Calculated properties

Ba2MnO3 [No. 62], (011) facet
functional: r2SCAN
remark: on (011), next to Ba and O
r²SCAN co-adsorption energy of adjacent H2 fragments: -0.36 eV

TiNi15Cu14H16 [No. 75], (001) facet
functional: r2SCAN
remark: on the TiNi4H5 side of (001), next to Ni and Ti
r²SCAN co-adsorption energy of adjacent H2 fragments: -0.07 eV